Calculated properties

r²SCAN gives the (110) surface plane of orthorhombic HfK2O3 in No. 63 an ionization potential (IP) of 3.63 eV.
r²SCAN gives the (100) surface plane of orthorhombic SmBS3 in No. 33 (remark: 4f levels left out) an ionization potential (IP) of 5.83 eV.
r²SCAN+rVV10 predicts that the (0001) surface plane of rhombohedral SnAg2Cl6 in No. 148 has an ionization potential (IP) of 7.08 eV.
r²SCAN+rVV10 gives the (0001) surface plane of hexagonal ScRbO2 in No. 194 an ionization potential (IP) of 1.36 eV.